{"formula": "Si(100)-(2×1), with one H on each dimer atom", "case": "surface Si atom (bonded to 3 Si, and to Hf of the adsorbate; 0.2 Å above the adsorbate-free surface's top heavy atom) beside the adsorbed product of the step Si-H* + HfCp(NMe2)3 → Si-Hf(C5H5)(NMe2)2* + HNMe2, coverage 0.85 per nm²", "xc": "r2SCAN ΔSCF on r2SCAN+rVV10 geometries", "remark": "its lab check passed, but had no case like this; the product may have lower forms", "Si 2p3/2 core-electron binding energy (CEBE) from the adsorbate-free substrate's vacuum level on a scale anchored to one measured line [eV]": 103.52, "Si 2p3/2 binding energy shift relative to the substrate peak [eV]": -0.33, "initial-state Si 2p3/2 chemical shift referenced to the substrate signal [eV]": -0.37, "Si 2p3/2 core-level shift from the substrate line (final-state part only) [eV]": 0.04}